Calculated properties

LDA predicts that rutile SnO2 (space group P42/mnm) has a mh* (harmonic average over directions) of 1.375 m₀.
GGA-PBE gives tetragonal BeZnS2 (space group P-4m2) (-3.6% [001] uniaxial strain, lateral dimensions fixed) a mh* (harmonic average over directions) of 0.444 m₀, an E(ε) − E(0) of 9.390 meV per atom and a uniaxial stress σ (positive in tension) of -4.724 GPa.
GGA-PBEsol gives zincblende boron monophosphide (space group F-43m) (-1.2% biaxial strain parallel to (001)) a mh* (harmonic average over directions) of 0.276 m₀, an E(ε) − E(0) of 4.540 meV per atom and an average of the two in-plane principal stresses (tension taken as positive) of -4.879 GPa.
GGA-PBEsol gives tetragonal ScGa2AlN4 (space group P-42m) a mh* (harmonic average over directions) of 1.616 m₀, an arithmetic mean of the Voigt and Reuss shear moduli of 74.31 GPa, a VRH Young's modulus of 195.5 GPa, a second-order elastic constant C11 of 238.1 GPa and a second-order elastic constant C12 of 149.9 GPa.
GGA-PBE gives trigonal YGaN2 (space group P3m1) (-2% biaxial strain parallel to (0001)) a mh* (harmonic average over directions) of 2.409 m₀, an E(ε) − E(0) of 6.367 meV per atom and an average of the two in-plane principal stresses (tension taken as positive) of -3.409 GPa.
GGA-PBE gives tetragonal AgZnPS4 (space group I-4) a mh* (harmonic average over directions) of 0.739 m₀.
r²SCAN gives hexagonal Na3Sb (space group P63/mmc) (-1% biaxial strain in the (0001) plane) a mh* (harmonic average over directions) of 0.361 m₀, an E(ε) − E(0) of 1.150 meV per atom and an average of the two in-plane principal stresses (tension taken as positive) of -0.623 GPa.
LDA gives rhombohedral B2AsSb (space group R3m) (uniaxial strain ∥ [0001]: -3%) a mh* (harmonic average over directions) of 0.235 m₀, an E(ε) − E(0) of 13.08 meV per atom and a uniaxial stress σ (positive in tension) of -9.206 GPa.